DFT results

r2SCAN meta-GGA gives tetragonal CaHfV2O8 (calcium hafnium vanadium oxide) (I-4m2, no. 119) (for T = 600 K) a lattice thermal conductivity along the a axis within a single 100 nm grain of 2.2 W/mK, a lattice contribution to the thermal conductivity along b within one grain of size 100 nm of 2.2 W/mK and a grain-interior phonon thermal conductivity parallel to c at 100 nm grain size of 2.8 W/mK. r2SCAN+U gives hexagonal CuCrO2 (copper chromium oxide) (P6_3/mmc, no. 194) (for T = 300 K) a lattice thermal conductivity along the a axis within a single 100 nm grain of 26 W/mK, a lattice contribution to the thermal conductivity along b within one grain of size 100 nm of 26 W/mK and a grain-interior phonon thermal conductivity parallel to c at 100 nm grain size of 33 W/mK.